[rev-vdW-DF2] unmodified molybdenum (110), ordered monolayer of the carboxylic acid C8H8O2 (R-COOH → RCOO* + ½ H2, R = benzyl), 4.09 molecules per nm², 2 per cell (remark: not checked against measurements): substrate work function before coating = 4.84 eV
[rev-vdW-DF2] unmodified tantalum (110), ordered monolayer of the carboxylic acid C7HF5O2 (R-COOH → RCOO* + ½ H2, R = pentafluorophenyl), 3.26 molecules per nm², 2 per cell (remark: not checked against measurements): substrate work function before coating = 4.97 eV
[optB88-vdW on rev-vdW-DF2 geometries] bare WC(0001), ending in W, ordered monolayer of the carboxylic acid C7H6O2 (R-COOH → RCOO* + ½ H2, R = phenyl), 4.55 molecules per nm², 2 per cell (remark: not checked against measurements; noisy by about 0.05 eV): substrate work function before coating = 5.10 eV
[optB88-vdW on rev-vdW-DF2 geometries] bare CoSi2(111), ending in a Si-Co-Si trilayer, ordered monolayer of the carboxylic acid C7H6O2 (R-COOH → RCOO* + ½ H2, R = phenyl), 4.1 molecules per nm², 2 per cell (remark: not checked against measurements; noisy by about 0.05 eV): substrate work function before coating = 5.32 eV
[optB88-vdW on rev-vdW-DF2 geometries] unmodified aluminum (111), ordered monolayer of the alkyne C8H6 (R-C≡CH → RCC* + ½ H2, R = phenyl), 3.63 molecules per nm², 1 per cell (remark: not checked against measurements; noisy by about 0.05 eV): substrate work function before coating = 4.23 eV
[BEEF-vdW on rev-vdW-DF2 geometries] bare Cu(110), ordered monolayer of the amine C18H39N (R-NH2 → RNH2*, R = octadecyl), 4.46 molecules per nm², 2 per cell (remark: not checked against measurements): substrate work function before coating = 4.65 eV
[optB88-vdW on rev-vdW-DF2 geometries] clean θ-TaN(0001) (Ta-terminated), ordered monolayer of the carboxylic acid C13H26O2 (R-COOH → RCOO* + ½ H2, R = dodecyl), 5.38 molecules per nm², 2 per cell (remark: not checked against measurements; noisy by about 0.05 eV): substrate work function before coating = 5.26 eV
[r²SCAN+rVV10 on rev-vdW-DF2 geometries] bare Ir(111), ordered monolayer of the phosphonic acid C6H7O3P (R-PO(OH)2 → RPO3H* + ½ H2, R = phenyl), 5.24 molecules per nm², 2 per cell (remark: not checked against measurements): substrate work function before coating = 5.63 eV
[optB88-vdW on rev-vdW-DF2 geometries] bare RuAl(110), ordered monolayer of the thiol C6H5F9S (R-SH → RS* + ½ H2, R = 1H,1H,2H,2H-perfluorohexyl), 2.66 molecules per nm², 1 per cell (remark: not checked against measurements; r2SCAN+rVV10's magnetism here may be an artefact; noisy by about 0.05 eV): substrate work function before coating = 4.91 eV
[optB88-vdW on rev-vdW-DF2 geometries] unmodified platinum (111), ordered monolayer of the sulfonic acid C6H6O3S (R-SO3H → RSO3* + ½ H2, R = phenyl), 5 molecules per nm², 2 per cell (remark: not checked against measurements; noisy by about 0.05 eV): substrate work function before coating = 5.98 eV
[optB88-vdW on rev-vdW-DF2 geometries] unmodified niobium (110), ordered monolayer of the amine C12H27N (R-NH2 → RNH2*, R = dodecyl), 4.34 molecules per nm², 1 per cell (remark: not checked against measurements; noisy by about 0.05 eV): substrate work function before coating = 4.71 eV
[optB88-vdW on rev-vdW-DF2 geometries] bare RuO2(110), ordered monolayer of the phosphonic acid C8H19O3P (R-PO(OH)2 → RPO3H* + H*, R = octyl, H* on a surface anion), 2.55 molecules per nm², 1 per cell (remark: not checked against measurements; r2SCAN+rVV10's magnetism here may be an artefact; noisy by about 0.05 eV): substrate work function before coating = 5.75 eV
[optB88-vdW on rev-vdW-DF2 geometries] bare Ni(111), ordered monolayer of the carboxylic acid C12H24O3 (R-COOH → RCOO* + ½ H2, R = 11-hydroxyundecyl), 3.85 molecules per nm², 1 per cell (remark: not checked against measurements; noisy by about 0.05 eV): substrate work function before coating = 5.39 eV
[optB88-vdW on rev-vdW-DF2 geometries] clean NiAl(110) surface, ordered monolayer of the carboxylic acid C11H5F17O2 (R-COOH → RCOO* + ½ H2, R = 1H,1H,2H,2H-perfluorodecyl), 2.89 molecules per nm², 1 per cell (remark: not checked against measurements; noisy by about 0.05 eV): substrate work function before coating = 4.90 eV
[optB88-vdW on rev-vdW-DF2 geometries] bare Mo2N(001) in its β phase, ordered monolayer of the phosphonic acid C4H11O3P (R-PO(OH)2 → RPO3H* + ½ H2, R = butyl), 3.69 molecules per nm², 2 per cell (remark: not checked against measurements; r2SCAN+rVV10's magnetism here may be an artefact; noisy by about 0.05 eV): substrate work function before coating = 4.15 eV
[r²SCAN+rVV10 on rev-vdW-DF2 geometries] unmodified palladium (111), ordered monolayer of the phosphonic acid C12H27O3P (R-PO(OH)2 → RPO3H* + ½ H2, R = dodecyl), 4.36 molecules per nm², 2 per cell (remark: not checked against measurements; r2SCAN+rVV10's magnetism here may be an artefact): substrate work function before coating = 5.34 eV
[optB88-vdW on rev-vdW-DF2 geometries] unmodified rhodium (111), ordered monolayer of the phosphonic acid C12H11O3P (R-PO(OH)2 → RPO3H* + ½ H2, R = biphenyl-4-yl), 4.02 molecules per nm², 2 per cell (remark: not checked against measurements; noisy by about 0.05 eV): substrate work function before coating = 5.45 eV
[r²SCAN+rVV10 on rev-vdW-DF2 geometries] bare tetragonal W2N(001), of the β-Mo2N type, ordered monolayer of the thiol C10H5F17S (R-SH → RS* + ½ H2, R = 1H,1H,2H,2H-perfluorodecyl), 2.73 molecules per nm², 1 per cell (remark: not checked against measurements): substrate work function before coating = 3.91 eV
[optB88-vdW on rev-vdW-DF2 geometries] bare Ti(0001), ordered monolayer of the carboxylic acid C9H18O2 (R-COOH → RCOO* + ½ H2, R = octyl), 4.49 molecules per nm², 1 per cell (remark: not checked against measurements; r2SCAN+rVV10's magnetism here may be an artefact; noisy by about 0.05 eV): substrate work function before coating = 4.58 eV
[optB88-vdW on rev-vdW-DF2 geometries] unmodified gold (111), ordered monolayer of the carboxylic acid C13H10O2 (R-COOH → RCOO* + ½ H2, R = biphenyl-4-yl), 3.43 molecules per nm², 1 per cell (remark: not checked against measurements; noisy by about 0.05 eV; without the herringbone reconstruction): substrate work function before coating = 5.49 eV
[optB88-vdW on rev-vdW-DF2 geometries] clean ZrN(100) surface, ordered monolayer of the carboxylic acid C19H38O2 (R-COOH → RCOO* + ½ H2, R = octadecyl), 3.18 molecules per nm², 1 per cell (remark: not checked against measurements; noisy by about 0.05 eV): substrate work function before coating = 2.70 eV
[optB88-vdW on rev-vdW-DF2 geometries] bare Co(0001), ordered monolayer of the phosphonic acid C11H26NO3P (R-PO(OH)2 → RPO3H* + ½ H2, R = 11-aminoundecyl), 3.17 molecules per nm², 1 per cell (remark: not checked against measurements; noisy by about 0.05 eV): substrate work function before coating = 5.24 eV
[rev-vdW-DF2] unmodified silver (111), ordered monolayer of the amine C8H19N (R-NH2 → RNH2*, R = octyl), 3.97 molecules per nm², 2 per cell (remark: not checked against measurements): substrate work function before coating = 4.78 eV